Calculated properties

| Compound | System | Method | Result |
|---|---|---|---|
| first transition state for cleavage of the In–P bond in the InP cluster model In(OH)2(H2O)-PH2 by OH⁻ in aqueous solution | no further explicit waters, etchant at 1 mol/L, hydrolysis; at this point: In-O forms and In-P breaks | B3LYP-D4/C-PCM | In-P distance (bond to the leaving group) 3.613 Å; magnitude of the imaginary frequency 82 cm-1; In-O distance (forming bond) 2.236 Å; angle between the forming bond and the bond to the leaving group 59 degrees |
| 3rd TS of In-P scission in InP wet etching (etchant HF, water solvent, cluster model In(OH)2(H2O)-PH2) | 4 further explicit waters, etchant at 1 mol/L, a path on which the metal first binds the new group; at this point: In-P breaks | B3LYP-D4/C-PCM | In-P distance (bond to the leaving group) 3.693 Å; magnitude of the imaginary frequency 64 cm-1 |